* aqueous conversion of [Al(C10H13N2O8)(H2O)] (octahedral, singlet, ligand bound by 2 amine N and 3 carboxyl O, protonated at carboxyl O) to [Al(C10H13N2O8)] (octahedral, singlet, ligand bound by 2 amine N and 4 carboxyl O, protonated at carboxyl O), balanced by liquid water; ligand, in any protonation state: ethylenediaminetetraacetate: ωB97M-V/SMD//B3LYP-D4 with no outer waters (remark: not checked against measurements) standard Gibbs energy change at 25 °C 0.4 kJ/mol
* non-crystalline In-Zn oxide of metal composition In:Zn = 1:2, O atom (bonded to 4 Zn; 3.17 Å from the defect) at interstitial H (charge +1; as a hydroxyl; nearest metals Zn at 2.5 Å, Zn at 2.6 Å, Zn at 2.6 Å, Zn at 2.7 Å and Zn at 2.9 Å): HSE06 on r²SCAN geometries (remark: such values missed their lab check; a learned potential made the glass) ¹⁷O NMR quadrupolar coupling parameter C_Q 2.09 MHz
* C<sub>2</sub>H<sub>6</sub> on Ir(100): detailed balance with unit sticking on r²SCAN+rVV10//rev-vdW-DF2 (remark: the same calculation in rev-vdW-DF2 missed its lab check on binding energies) base-10 logarithm of the desorption rate constant in s⁻¹ at 200 °C 10.1, base-10 logarithm of the desorption rate constant in s⁻¹ at 300 °C 10.7, base-10 logarithm of the desorption rate constant in s⁻¹ at 400 °C 11.1
* a free-standing (010) film of 6 cation layers cut from non-polar orthorhombic (Pbcn) Hf0.5Zr0.5O2, indexed on a 4.9 × 5.7 × 5.2 Å cell, Hf and Zr in alternate planes, bare: HSE06 on r²SCAN+rVV10 geometries (remark: not checked against measurements; it may have no barrier to the lower form; only metastable) surface energy (mean of both faces) 1.3 J/m2, E − E(bulk monoclinic P21/c) 439.3 meV per cation, absolute difference in E<sub>vac</sub> between the top and bottom surfaces 0.31 eV
* dissociation of adsorbed CH<sub>2</sub>CCH<sub>2</sub> into adsorbed CH<sub>2</sub>CCH and H on Mo/Si-terminated tetragonal MoSi<sub>2</sub>(110): rev-vdW-DF2 (remark: this method missed its lab check) activation barrier relative to the adsorbed reactant 0.60 eV, transition-state energy relative to the gas-phase reactant -1.84 eV
* wurtzite ZnO with 8.33% Cd on the cation sublattice, (0001) film, equibiaxial strain +1%, one SQS realization, cell contents Zn<sub>44</sub>Cd<sub>4</sub>O<sub>48</sub>: PBEsol (remark: not checked against measurements) unit-cell parameter a 3.292 Å, lattice constant c 5.196 Å
* polar orthorhombic ZrO<sub>2</sub> (space group Pca2_1) with 3.12% of the cations replaced by Ge and 3.12% by Sn, zero external stress, random alloy modelled by one Zr<sub>30</sub>GeSnO<sub>64</sub> SQS: PBEsol orientationally averaged static dielectric constant, clamped cell 26.7, clamped static relative permittivity along a (long axis) 22.0, static relative permittivity ε<sub>r</sub> along the b axis at constant strain 29.0, clamped static relative permittivity along the polar axis c 29.2
* reaction AlH3(N(CH3)3)* → AlH2(N(CH3)3)* + H* on Al-terminated θ-CuAl2(001) precovered with 0.5 iPr-amd per nm², 1.83 nm² cell, iPr-amd: N,N'-diisopropylacetamidinate: harmonic transition-state theory on rev-vdW-DF2 (remark: this method missed its lab check on clean surfaces' barriers; may be too fast, as any rise to the separated fragments isn't counted) lg(k<sub>fwd</sub>/s⁻¹) at 200 °C 7.3, lg(k<sub>fwd</sub>/s⁻¹) at 300 °C 8.4, lg(k<sub>fwd</sub>/s⁻¹) at 400 °C 9.2, log₁₀ of the reaction probability per gas-surface collision at 300 °C, without blocking by the layer 0.0
* RuAl(110) with 4.0 chlorine atoms per square nanometre on the terrace, etch step *RuCl + *Cl → RuCl2(g) (the Ru is an adatom, and takes Cl from the terrace), 1.00 nm² slab cell: RPBE//r²SCAN+rVV10 (remark: not checked against measurements; its electronic state is in doubt; r2SCAN+rVV10's magnetism here may be an artefact; the product is barely a minimum) energy barrier of the back reaction from the adsorbed products 0.08 eV
* elementary step CHCHCHCHCH* → CHCHCCHCH* + H* at the Co/Si-terminated (110) surface of CoSi<sub>2</sub>: harmonic transition-state theory on RPBE//rev-vdW-DF2 lg(k<sub>fwd</sub>/s⁻¹) at 200 °C 7.8, lg(k<sub>fwd</sub>/s⁻¹) at 300 °C 8.7, lg(k<sub>fwd</sub>/s⁻¹) at 400 °C 9.4, lg(k<sub>rev</sub>/s⁻¹) at 300 °C, site-normalised, unit coverages 3.6
* fluorine incorporated in place of oxygen in an amorphous oxide of In, Ga and Zn in the atomic ratio 1:3:6, former O site (originally 3 × In at 2.12/2.29/2.41 Å, 1 × Zn at 2.15 Å): r2SCAN (remark: a learned potential made the glass; not checked against measurements; one site in one model) Fermi level, counted upwards from the conduction band minimum, at which the ion takes two electrons and parts into a neutral O vacancy and a distant ion (charge +1) 0.65 eV
* fully OH-covered Si-face 4H-SiC(0001) surface (one OH on each surface Si), band of the bend of OH bonded to Si (the 2nd highest in wavenumber of 4 such; one mode per cell) at the reacting site after the step O-H* + Hf(NMe2)4 → O-Hf(NMe2)3* + HNMe2, 1.0 nm² per periodic cell: r²SCAN+rVV10 (remark: an idealized termination; the product may have lower forms) relative weight of the specified vibration in the band 74 %
* H<sub>2</sub>O<sub>2</sub>(ads) on CO-precovered Rh(111) with a CO areal density of 9.9 × 10^14 cm⁻², slab cell with a surface area of 1.01 nm²: rev-vdW-DF2 nearest surface Rh distance from adsorbate O 2.23 Å, d(O–H) in the adsorbate 0.99 Å, adsorbate O–O bond length 1.46 Å
* Al<sub>2</sub>O<sub>3</sub> on the As-terminated In<sub>0.5</sub>Ga<sub>0.5</sub>As(001) surface, added O atom (bonded to 1 Ga at 1.82 Å and 1 In at 2.03 Å with an angle of 132°; 1.6 Å into the In0.5Ga0.5As from the interface) at an As dangling bond (backed by one As, one Ga and one In) with O in place of the As (charge -2; 1.6 Å into the In0.5Ga0.5As from the interface) in a stack: HSE06 ΔSCF (remark: atoms' shifts narrowly missed their lab check; one small model of the interface; the alloy is an ordered stand-in; includes a wider rearrangement of the stack; includes this model's interface dipole) core-level shift (CLS) of O 1s from its mean binding energy inside the pristine (defect-free) amorphous Al<sub>2</sub>O<sub>3</sub> -4.05 eV
* OH⁻-mediated Si–N bond scission in the SiCN model cluster SiF<sub>3</sub>-N(CH<sub>3</sub>)SiH<sub>3</sub> in water, 3 additional explicit H₂O, etchant at 1 mol L⁻¹, associative reaction path: PBE0-D3(BJ)/SMD//B3LYP-D4 (remark: this method missed its lab check) free energy of the pre-reaction complex with respect to the isolated reactants at 25 °C 36.9 kJ/mol, first transition-state free energy with respect to infinitely separated reactants (silicon–oxygen bond formation and hydrogen transfer, 25 °C) 42.0 kJ/mol, relative free energy ΔG of the adduct IM1 at 25 °C (separated reactants taken as zero) -58.1 kJ/mol, G<sub>rel</sub> of the 2nd TS (H transfer, 25 °C, reference: reactants at infinite separation) -19.1 kJ/mol, ΔG(IM2) relative to isolated reactants (adduct, T = 25 °C) -23.4 kJ/mol, Int3 adduct free energy vs. free reactants (25 °C) -36.8 kJ/mol
* Cl-terminated Si<sub>0.5</sub>Ge<sub>0.5</sub>(100)-(2×1) (one Cl per dimer atom), surface Si atom (bonded to Cl and 2 Ge, and to O of the adsorbate; 1.7 Å below the adsorbate-free surface's top heavy atom) beside reacted N2O (split into N2 (with no bond to the surface) and O (on Si)), adsorbed at an areal density of 0.82/nm²: PBEsol ΔSCF on r²SCAN+rVV10 geometries (remark: one random arrangement of the alloy; other products may be lower) Si 2p3/2 BE (vs. E<sub>vac</sub> of the adsorbate-free surface, one-point calibration to experiment) 106.77 eV, E<sub>B</sub>(Si 2p3/2) − E<sub>B</sub>(substrate Si 2p3/2) 1.41 eV